h-boron nitride, (Be_B–Be_B) defect complex, at the measured lattice, charge 0, spin 1, about C1 symmetry, nucleus: B with 3 N at 1.44 to 1.46 Å, 3.97 Å from the atom with the most spin
functional: r2SCAN on HSE06 geometries
remark: in a test radical the isotropic part was over 25% off the all-electron value
¹¹B Fermi contact term A_iso: -10.2 MHz
¹¹B anisotropic hyperfine constant b (A∥ = a + 2b): 1.46 MHz